DFT results

| crystal | symmetry | system | theory | result |
|---|---|---|---|---|
| TiSi2O6 | C2/c | p-type conduction | r²SCAN with spin–orbit coupling | (S²σ/τ)_max at T = 300 K 12 ×10¹⁰ W/(m K² s); (S²σ/τ)_max at T = 600 K 18 ×10¹⁰ W/(m K² s); (S²σ/τ)_max at T = 900 K 22 ×10¹⁰ W/(m K² s) |
| PbAs2O6 | P-31m | holes | HSE06 with spin–orbit coupling | maximum PF/τ at 600 K with a Seebeck coefficient of at least 100 μV/K in magnitude 23 ×10¹⁰ W/(m K² s) |
| PrBi2O4I | P4/mmm | p-type conduction | r²SCAN with spin–orbit coupling | (S²σ/τ)_max at T = 300 K 17 ×10¹⁰ W/(m K² s); (S²σ/τ)_max at T = 600 K 33 ×10¹⁰ W/(m K² s); (S²σ/τ)_max at T = 900 K 48 ×10¹⁰ W/(m K² s) |
| silica | Cc | p-type conduction | HSE06 with spin–orbit coupling | (S²σ/τ)_max at T = 300 K 20 ×10¹⁰ W/(m K² s); (S²σ/τ)_max at T = 600 K 31 ×10¹⁰ W/(m K² s); (S²σ/τ)_max at T = 900 K 34 ×10¹⁰ W/(m K² s) |
| lithium zinc germanate | Pmn2_1 | electrons in the conduction band | HSE06 with spin–orbit coupling | (S²σ/τ)_max at T = 300 K 2.6 ×10¹⁰ W/(m K² s); (S²σ/τ)_max at T = 600 K 7.3 ×10¹⁰ W/(m K² s); (S²σ/τ)_max at T = 900 K 13 ×10¹⁰ W/(m K² s) |
| BaSrLaBiO6 | P-1 | electrons in the conduction band | r²SCAN with spin–orbit coupling | (S²σ/τ)_max at T = 300 K 7.4 ×10¹⁰ W/(m K² s); (S²σ/τ)_max at T = 600 K 22 ×10¹⁰ W/(m K² s); (S²σ/τ)_max at T = 900 K 36 ×10¹⁰ W/(m K² s) |
| ScCl3 | R-3 | holes | HSE06 with spin–orbit coupling | (S²σ/τ)_max at T = 300 K 8.4 ×10¹⁰ W/(m K² s); (S²σ/τ)_max at T = 600 K 18 ×10¹⁰ W/(m K² s); (S²σ/τ)_max at T = 900 K 26 ×10¹⁰ W/(m K² s) |
| zinc silicate-III | Pnma | electrons in the conduction band | HSE06 with spin–orbit coupling | (S²σ/τ)_max at T = 300 K 2.6 ×10¹⁰ W/(m K² s); (S²σ/τ)_max at T = 600 K 7.2 ×10¹⁰ W/(m K² s); (S²σ/τ)_max at T = 900 K 13 ×10¹⁰ W/(m K² s) |